Computed values

crystal & symmetry & case & functional & result \\
\hline
tetragonal Sc$_{4}$PdAg$_{3}$ & No. 123 & - & r2SCAN+SOC & average DOS within approximately ±0.2 eV of the Fermi level 0.718 states/eV per atom \\
PbTiO3 & P21/m & Bi substituting for Pb, 1 in 6 & DD-RSH-CAM & computed widest DOS gap near the Fermi level E$_{F}$ 2.447 eV; computed energy gap between occupied and unoccupied states 1.912 eV; total spin moment per cell 1 μ_B; maximum atom-resolved spin moment 0.178 μ_B \\